r²SCAN predicts that ScZn2Ge2 (P-3m1, trigonal) (elements: metals) has a ΔE for the lowest-energy site swap of two unlike atoms of 0.79 eV.
r²SCAN predicts that Ti15MoS32 (R-3m, rhombohedral) has a formation energy of -1.42 eV per atom.
r²SCAN predicts that Ni3RuGe2 (Pmc21, orthorhombic) has an elastic shear modulus of 63 GPa and a Young's modulus of elasticity of 171 GPa.
r²SCAN gives Ca2RhIrO6 (C2/m) (remark: the crystal is unstable) an energy cost of O2 loss of 2.04 eV per molecule.
r2SCAN+rVV10 gives Sc5Te8 (C2/m, monoclinic) an atomic volume of 30.1 Å^3/atom.
r²SCAN gives ZrTaCo4 (F-43m, cubic) a density of 10.54 g cm⁻³, an energy above the lowest-energy combination of other phases of 98 meV atom⁻¹, an atomization energy per atom of 5.51 eV per atom and a DOS(EF) of 0.81 per eV per atom.
r2SCAN+rVV10 with independent particles and HSE06's gap, at long wavelengths predicts that AgHg2GaTe4 (I-42m) (gap: HSE06, wavelength: 589, thickness: 500) has an independent-particle refractive index in the long-wavelength limit of 3.33 and a long-wavelength birefringence in the independent-particle approximation of 0.021.
HSE06 gives Mg17Zn9MoO27 (R3m) a calculated band gap of 0.19 eV.
r2SCAN+rVV10 gives NdGaGe2O7 (P21/c, monoclinic) an elastic shear modulus of 63 GPa and a Young's modulus of elasticity of 166 GPa.
an optimally tuned hybrid (PBE-based, with a spin-orbit correction) predicts that ordered ZnSn0.5Si0.5P2 (I-4, tetragonal) has a min. direct gap minus Eg (optimally tuned hybrid DFT) of 0.23 eV.
r²SCAN gives RbAuTe (Pmma, orthorhombic) a density of 6.12 g cm⁻³, an energy above the lowest-energy combination of other phases of -69 meV atom⁻¹ and an atomization energy per atom of 2.93 eV per atom.
r²SCAN predicts that the (0001) surface of Ni3In (P63/mmc) (remark: on (0001), next to Ni) has a r2SCAN final-state (FS) energy of H2S split into neighbouring adsorbates of -2.26 eV.
PBEsol predicts that Ti8GaC4 (I4/m, tetragonal) has an atomic volume of 13.0 Å^3/atom.
r²SCAN gives ScZr4N6 (C2/m, monoclinic) a bulk modulus B0 of 208 GPa.
HSE06 gives monoclinic FeAsO4 (P21/c) a calculated band gap of 4.17 eV.
HSE06+D3 gives LiCaAs (Pnma, orthorhombic) a net magnetization of 0.00 μ_B/atom.
r²SCAN gives RuCuBe2 (P4/mmm, tetragonal) a calculated band gap of 0.00 eV.
G0W0 from r2SCAN predicts that Mg2SnGeP4 (I-4) has a calculated Eg,dir − Eg (G0W0, no excitonic effects) of 0.00 eV.
r²SCAN predicts that Vac(O)^0 in Cs2V4O9 (I-42d, tetragonal) has a net moment change per monovacancy (ΔM_vac) of 2 μB.
r²SCAN predicts that V(Cd)^0 in KAu2Cd4 (P42/mnm, tetragonal) has a net moment change per monovacancy (ΔM_vac) of 0.00 μB.
r²SCAN gives the (100) surface of RuB4 (Pmmn) a work function φ of 5.04 eV.
PBEsol predicts that Sc2BiTe (Pbcm, orthorhombic) has a density of 6.88 g cm⁻³, an energy above the lowest-energy combination of other phases of -11 meV atom⁻¹ and a DOS(EF) of 0.55 per eV per atom.
HSE06 predicts that BaNb3O7N (Cm) has a formation energy of -2.61 eV per atom.
r²SCAN gives ordered Fe3Ga0.5Al0.5 (Cmmm, orthorhombic) an E_surf for the lowest-energy termination of the most easily formed face of 1.64 J m-2 and a work function Φ for the most stable facet and termination of 4.56 eV.